Computed values

Q: What does optB88-vdW//rev-vdW-DF2 give for the reaction cyclo[C(C(C)(CH3))CHCHC(CH2)CHCH]* → cyclo[C(C(C)(CH2))CHCHC(CH2)CHCH]* + H* on Ru(0001) (remark: not checked against measurements)?
A: The reaction energy for separately adsorbed reactants and products is 0.11 eV.